DFT results

GeSi5 (space group I-4m2) was studied in r2SCAN meta-GGA, where its cell length a equals 3.873 Å, its c-axis lattice parameter equals 16.43 Å, its calculated density equals 2.871 g cm⁻³ and its mean nearest-neighbour distance equals 2.366 Å. Within r2SCAN meta-GGA, Ag2O3 (space group Fdd2) (-1% biaxial strain in the (100) plane) is found to have a strain energy per atom of 1.383 meV atom⁻¹ and a ⟨σ_∥⟩ (tension positive) of -1.792 GPa. TiNbSb (space group I4mm) was studied in r2SCAN meta-GGA, where its ρ(300 K) equals 28 micro-ohm cm. Within r2SCAN+D3(BJ), akimotoite (MgSiO3) (space group R-3) (remark: doubtful: two programs disagree under rev-vdW-DF2) is found to have a c-axis phonon thermal conductivity κ_ph at room temperature of 23.48 W m-1 K-1. When MgSiO3 (enstatite, Pbca) is measured, the thermal conductivity is 4.5 W/(m K) (298 K, average of literature measurements, mostly 20-35 C). Within r2SCAN meta-GGA, anhydrite (anhydrous calcium sulfate) (space group Cmcm) is found to have a ΔE_f of -2.4 eV per atom. Experiment gives CaSO4 (Cmcm) a formation enthalpy of -1434.1 kJ/mol (298 K, insoluble form). SnHfF₆ (space group Fm3̄m) was studied in DSH, where its theoretical band gap E_g equals 8.2 eV. Within r2SCAN meta-GGA, CdBe₃S₄ (space group R3m) (at 0.5 GPa) is found to have a mean atomic volume of 17 Å3/atom. Zr2Pt2GeSn (space group R3m) (on the lattice of Ti2Pt2GeSn) was studied in DFT (PBEsol) (remark: without LO-TO splitting), where its highest Γ-point phonon frequency equals 268 cm^-1. Sr₃Be₃Sb₂AsH₃ (space group R3) was studied in GW (G0W0@r2SCAN), where its theoretical band gap E_g equals 2.3 eV. AgNi (space group Pm-3m) was studied in DFT (PBEsol), where its bulk modulus B_0 equals 159 GPa. Na₄ZnAs₂ (space group R3̄m) (-2.4% biaxial strain in the (0001) plane) was studied in WC, where its mean atomic volume equals 26 Å3/atom. In3AlP4 (space group I-42m) (-2.4% biaxial strain in the (100) plane) was studied in DFT (PBEsol) (remark: doubtful), where its ε_s equals 13.